First-principles data

r2SCAN predicts that a neutral Ir vacancy in TiV2Ir (F-43m) (32-atom cell) (remark: doubtful: the cells may be in different spin or electronic states, so their differences needn't come from the stated change) has a near-Fermi-level density of states (DOS, window half-width ≈ 0.4 eV) of 0.662 states/eV per atom and a net μ$_{spin}$ per cell of 9.286 μB.
r2SCAN predicts that intermetallic LaCdIn$_{2}$Al$_{4}$ (P4/mmm) has a near-Fermi-level density of states (DOS, window half-width ≈ 0.4 eV) of 0.349 states/eV per atom.
r2SCAN gives intermetallic TaFeCo$_{4}$ (F$\bar{4}$3m) a near-Fermi-level density of states (DOS, window half-width ≈ 0.4 eV) of 1.024 states/eV per atom, a spin polarization P close to the Fermi level of -56.81 % and a maximum spin magnetic moment on a single atom of 2.992 μB.
r2SCAN gives intermetallic Ti$_{6}$PtSn$_{2}$ (P$\bar{6}$2m) a near-Fermi-level density of states (DOS, window half-width ≈ 0.4 eV) of 0.963 states/eV per atom.